non-crystalline In–Ga–Zn oxide with [In]:[Ga]:[Zn] = 2:1:2, Ga atom (bonded to 4 O; 3.51 Å from the defect) at an O vacancy holding one H (charge -1; as H on metal; the missing O was bonded to 1 In, 1 Ga and 1 Zn; nearest metals Ga at 1.8 Å, Zn at 2.0 Å, In at 2.5 Å, Zn at 3.0 Å and Zn at 3.3 Å); HSE06 on r²SCAN geometries (remark: such values missed their lab check; a learned potential made the glass; it may ionize in a larger cell; metals trap two of the electrons, and in HSE06 such forms are almost never as stable as charge +1; includes a lasting rearrangement of the glass); ⁷¹Ga C_Q -8.0 MHz
indium gallium oxide (amorphous, 2 In per 1 Ga), Ga atom (with a share of the trapped electrons; neighbours O at 1.84, 1.90 and 1.96 Å; nearest metal In at 2.68 Å; 4.01 Å from the defect) at interstitial H (charge -1; as a hydroxyl; nearest metals In at 2.5 Å, Ga at 2.5 Å, In at 2.6 Å, In at 2.6 Å and In at 2.9 Å); LAK on r²SCAN geometries (remark: such values missed their lab check; a learned potential made the glass; it may ionize in a larger cell; metals trap two of the electrons, and in HSE06 such forms are almost never as stable as charge +1; includes a lasting rearrangement of the glass; the sign means little, as η is near 1); ⁷¹Ga C_Q -17.6 MHz; η (EFG) 0.80
indium gallium oxide (amorphous, 1 In per 2 Ga), Ga atom (bonded to 4 O; 3.80 Å from the defect) at an O vacancy (charge +2; the missing O was bonded to 1 In and 2 Ga; nearest metals Ga at 1.8 Å, Ga at 2.2 Å, In at 2.7 Å, Ga at 3.5 Å and Ga at 3.5 Å); DFT (r2SCAN) (remark: such values missed their lab check; a learned potential made the glass; includes a lasting rearrangement of the glass); ⁷¹Ga C_Q 15.5 MHz; η (EFG) 0.83
non-crystalline In–Ga–Zn oxide with [In]:[Ga]:[Zn] = 2:1:1, Ga atom (with a share of the trapped electrons; neighbours O at 1.86 and 1.90 Å; H at 1.99 Å; nearest metal Ga at 2.48 Å; 1.99 Å from the defect) at an O vacancy holding one H (charge -1; as H on metal; the missing O was bonded to 1 In, 1 Ga and 1 Zn; nearest metals Zn at 1.9 Å, In at 2.2 Å, Ga at 2.4 Å, Ga at 3.0 Å and Ga at 3.4 Å); LAK on r²SCAN geometries (remark: such values missed their lab check; a learned potential made the glass; metals trap two of the electrons, and in HSE06 such forms are almost never as stable as charge +1; includes a lasting rearrangement of the glass); ⁷¹Ga C_Q 39.8 MHz; η (EFG) 0.83
indium gallium oxide (amorphous, 1 In per 1 Ga), Ga atom (bonded to 5 O at 1.82 to 2.15 Å), undefected host, quenched structure no. 1; LAK on r²SCAN geometries (remark: such values missed their lab check; a learned potential made the glass); ⁷¹Ga C_Q -19.5 MHz
non-crystalline In–Ga–Zn oxide with [In]:[Ga]:[Zn] = 1:4:1, Ga atom (bonded to 5 O at 1.84 to 2.15 Å), undefected host, quenched structure no. 2; LAK on r²SCAN geometries (remark: such values missed their lab check; a learned potential made the glass); ⁷¹Ga C_Q -20.0 MHz
amorphous In-Ga-Zn oxide (In:Ga:Zn = 1:2:1), Ga atom (bonded to 4 O at 1.81 to 1.92 Å), defect-free, quenched sample 1; r²SCAN with semicore states (remark: such values missed their lab check; a learned potential made the glass; the sign means little, as η is near 1); ⁷¹Ga C_Q 21.9 MHz
amorphous InGaZnO4 of low density (5.24 g/cm³), Ga atom (bonded to 4 O; 2.73 Å from the defect) at interstitial H (charge -1; as H on metal; nearest metals Ga at 1.6 Å, In at 2.7 Å, Ga at 2.7 Å, Ga at 2.9 Å and Zn at 2.9 Å); LAK on r²SCAN geometries (remark: such values missed their lab check; a learned potential made the glass; usually not the lowest form at this charge); ⁷¹Ga C_Q 21.3 MHz